{"compound": "orthorhombic KSnH", "space_group": "Ama2", "method": "sX-LDA", "me* [mₑ]": 0.43}
{"compound": "BaYZn2Ge2", "system": "(11-20) film, thickness: approx. 8 Å, indexing: ordered cell, substitution: Li for outermost Zn", "method": "PBEsol", "work function φ [eV]": 2.89}